First-principles data

| crystal | space group | system | functional | remark | surface energy per unit area [J/m²] |
|---|---|---|---|---|---|
| Ti3Mo3Al2 | R32 | (10-10) surface, 4.1 Å film | PBEsol | - | 2.3 |
| MnTa2 | I4/mmm | (001) surface plane, slab thickness = 19.3 Å | MS-B86bl | doubtful: it includes the strain energy of another functional's geometry | 3.2 |
| AlCu2Pt | F-43m | (110) surface plane, slab thickness = 8.4 Å | WC | doubtful: it includes the strain energy of another functional's geometry | 1.8 |
| Sr2TiO3F2 | P4/nmm | (100) surface, 7.5 Å film | BEEF-vdW | doubtful: it includes the strain energy of another functional's geometry | 0.5 |